Simulation summary

amorphous phase of In-Ga-Zn-O with 2:2:1 cation stoichiometry, O atom (of a hydroxyl; neighbours Zn at 2.02 Å (which has 4 O), In at 2.12 Å (5 O); H at 0.978 Å; 0.98 Å from the defect) at interstitial H (charge +1; as a hydroxyl; nearest metals Zn at 2.4 Å, In at 2.4 Å, Zn at 2.6 Å, Ga at 2.7 Å and Zn at 2.9 Å) by r2SCAN (remark: not checked against measurements; a learned potential made the glass; without the cell's charged background, about 0.2 eV higher per unit of positive charge; with the core hole its sign may differ) → initial-state O 1s binding-energy shift (relative to its element's mean in the defect-free film) 0.73 eV, initial-state O 1s binding-energy shift (relative to the same atom without the defect) 1.07 eV